Calculated properties

Chevrel-phase Mo3S4, point defect Cl_S (3-fold site), 1-in-16 replacement; DFT (PBEsol); substitution energy E_sub -0.4 eV